At the HSE06+D3(BJ) level, ZrSPo (Pnma) (+3% uniaxial strain along [100], other dimensions held) shows a calculated band gap of 0.00 eV.